Calculated properties

nickel gallium oxide (Ni₂GaO₄) (#227), (100) surface plane, terminated by a half layer of Ga, with Ni₂O₄ beneath / r2SCAN / directionally averaged tensile surface stress 0.4 N/m
SrCu2Si (R-3m), (10-11) surface, ending in half a plane of Sr over Cu / r2SCAN / directionally averaged tensile surface stress 0.0 N/m
AgBS₂(010) surface (#15), terminated by 2 S, with Ag beneath / r²SCAN+rVV10 / directionally averaged tensile surface stress 0.5 N/m
YGaO3 (C2/c), (100) surface, ending in Ga over O and 2 O / r2SCAN / directionally averaged tensile surface stress -4.5 N/m
intermetallic Sc₄Ru₃Al(011̄2) surface (#166), terminated by a half layer of Ru, with 2 Sc beneath / r2SCAN / directionally averaged tensile surface stress 2.1 N/m
uranium molybdenum carbide (UMoC₂) (#62), (100) surface plane, UMo-terminated, with C beneath / r2SCAN / directionally averaged tensile surface stress 0.6 N/m
Sc4RuCu2Ga (R-3m), (11-20) surface, ending in Sc4RuCu2Ga over Sc4RuCu2Ga / r2SCAN / directionally averaged tensile surface stress 1.7 N/m
β-copper(II) selenide(110) surface, Cu-terminated, with 2 Cu beneath / r2SCAN / directionally averaged tensile surface stress -0.3 N/m
scandium bismuth antimonide (Sc₂BiSb) (#194), (101̄1) surface plane, terminated by a half layer of Sb, with Bi beneath / r²SCAN+rVV10 / directionally averaged tensile surface stress 0.2 N/m
barium tungsten oxide (BaW₂O₆) (#12), (001) surface plane, terminated by a half layer of Ba, with 3 O beneath / r²SCAN+U / directionally averaged tensile surface stress -0.6 N/m
Dy₄B₄O₁₁F₂(001) surface (#15), B-terminated, with O and O beneath / r2SCAN (remark: 4f levels left out) / directionally averaged tensile surface stress 1.9 N/m
LaB2C2 (P4/mbm), (100) surface, ending in half a plane of La over B / r2SCAN / directionally averaged tensile surface stress -0.4 N/m
C15 ScFe₂(110) surface, terminated by a half layer of Fe, with ScFe beneath / r2SCAN / directionally averaged tensile surface stress 0.6 N/m
YIr3 (R-3m), (01-12) surface, ending in 3 Ir over Y / r2SCAN / directionally averaged tensile surface stress 3.1 N/m
Ba2InSn (P21/m), (001) surface, ending in Ba over In / r2SCAN / directionally averaged tensile surface stress 0.4 N/m
gold phosphide (AuP₁₀) (#2), (1̄11) surface plane, Au₂P-terminated, with 2 P beneath / r²SCAN+rVV10 / directionally averaged tensile surface stress 0.1 N/m
monoclinic NiP2 (C2/c), (20-1) surface, ending in P over Ni / r2SCAN / directionally averaged tensile surface stress -0.8 N/m
Rb₂CuBr₂Cl₂(110) surface (#64), terminated by a half layer of Cl, with a half layer of Br, a half layer of Rb, a half layer of Cu, a half layer of Rb, a half layer of Br, a half layer of Cl and Cl beneath / r²SCAN+rVV10 / directionally averaged tensile surface stress 0.2 N/m
α′-Ag3In (Pm-3m), (111) surface, ending in Ag3In over Ag3In / r2SCAN / directionally averaged tensile surface stress 2.0 N/m
thallium bismuth chloride (TlBi₂Cl₇) (#2), (010) surface plane, Cl-terminated, with Cl and Cl beneath / r²SCAN+rVV10 / directionally averaged tensile surface stress 0.2 N/m
indium chromium fluoride (In₃CrF₆) (#148), (123̄2) surface plane, In-terminated, with F (out of InF₂), F, InF (out of InF₂), 2 F and F beneath / r²SCAN+U / directionally averaged tensile surface stress 0.3 N/m
MgGa₂TeO₆(110) surface (#15), O-terminated, with Ga and O beneath / r2SCAN / directionally averaged tensile surface stress -1.5 N/m
ordered Zr₀.₇₅Ti₀.₂₅N(110) surface (#221), terminated by a half layer of Zr₂N₂, with ZrTiN₂ beneath / r2SCAN / directionally averaged tensile surface stress 2.6 N/m
UPd2Ga (Pnma), (110) surface, ending in PdGa over U / r2SCAN / directionally averaged tensile surface stress 0.9 N/m
altaite (lead telluride), (210) surface plane, PbTe-terminated, with PbTe beneath / r²SCAN+rVV10 / directionally averaged tensile surface stress 0.2 N/m
manganese tantalum selenide (MnTa₂Se₄) (#12), (100) surface plane, terminated by a half layer of Mn, with Se beneath / r2SCAN / directionally averaged tensile surface stress 0.2 N/m
MnAlTeO₆(010) surface (#15), Al-terminated, with 2 O and TeO₂ beneath / r²SCAN+U / directionally averaged tensile surface stress -0.5 N/m
CsCl-type iron rhodium(100) surface, terminated by a half layer of Fe, with Rh beneath / r2SCAN / directionally averaged tensile surface stress 2.8 N/m
intermetallic SrIn₃(101̄0) surface (#194), terminated by 2 In, with In beneath / r2SCAN / directionally averaged tensile surface stress -0.8 N/m
barium hafnium arsenide (Ba₄HfAs₄) (#137), (100) surface plane, terminated by Ba (out of BaAs), with As (out of BaAs) and Ba₂HfAs₂ beneath / r²SCAN+rVV10 / directionally averaged tensile surface stress 0.2 N/m
Ag₃SbTe₄(110) surface (#12), terminated by a half layer of Ag, with 2 Te beneath / r²SCAN+rVV10 / directionally averaged tensile surface stress -0.3 N/m
intermetallic NbRh(100) surface (#51), NbRh-terminated, with NbRh beneath / r2SCAN / directionally averaged tensile surface stress 3.4 N/m